α-cristobalite SiO2(101) with 4.9 single silanols per nm², etch step (*O)SiF3 + COF2(g) → *OCOF + SiF4(g) (COF2 breaking the last Si-O back bond; once the site has reacted with 2 HF), 1.63 nm² cell; r2SCAN+rVV10 (remark: this method missed its lab check on barriers); activation energy from the adsorbed state 2.17 eV; ΔE‡ measured from the separated reactants 1.77 eV; backward activation energy Ea,b (adsorbed products as reference) 2.35 eV; overall activation energy (maximum energy rise from any state to any later state, desorption included) 2.17 eV